Calculated properties

With ωB97M-V/SMD//B3LYP-D4 with no outer waters, we obtain for the [WOF$_2$(OH)$_2$]⁻ anion in water (distorted trigonal bipyramidal, doublet) a minimum tungsten–fluorine Wiberg bond index of 0.55, a max. WBI(W–F) of 0.56, a W–O(oxo) WBI of 1.71 and a W-OH bond order (Wiberg) of 0.72.